Crystal, Theory, Remark, Theoretical E_Tauc [eV], Refractive index at 633 nm
melt-quenched amorphous 57.5Ta2O5-42.5TiO2 (mol%), r2SCAN with HSE06's shift, a learned potential made the glass, 4.45, 2.158
melt-quenched amorphous 52B2O3·48Al2O3, r2SCAN with HSE06's shift, a learned potential made the glass, 6.68, 1.571
melt-quenched amorphous 83SiO2-13.5Al2O3-3.5B2O3 (mol%), r2SCAN with HSE06's shift, a learned potential made the glass, 6.99, 1.498
melt-quenched amorphous 40.8Ta2O5-59.2SrO (mol%), r2SCAN with HSE06's shift, a learned potential made the glass, 5.01, 1.926
melt-quenched amorphous 66SiO2-24GeO2-10CaO (mol%), r2SCAN with HSE06's shift, a learned potential made the glass, 5.57, 1.538
melt-quenched amorphous 55.6ZrO2-33.3TiO2-11.1La2O3 (mol%), r2SCAN with HSE06's shift, a learned potential made the glass, 4.51, 2.220
amorphous Zr60Nb40 oxide, r2SCAN with HSE06's shift, a learned potential made the glass, 4.43, 2.211
amorphous B64Si19Al17 oxynitride with 5% N, r2SCAN with HSE06's shift, a learned potential made the glass, 6.64, 1.497